DFT results

## magnesium silver indium sulfide (Mg2AgInS4) (Cm), (010) surface, film thickness 8.1 Å
r²SCAN results
surface energy: 0.5 J/m2

## vanadium selenide (V5Se4) (I4/m), (101) surface, film thickness 6.2 Å
PBEsol results
surface energy: 1.5 J/m2